HgMg2S3 (P63mc) was studied in PBE+D3, where its me* equals 0.18 m₀.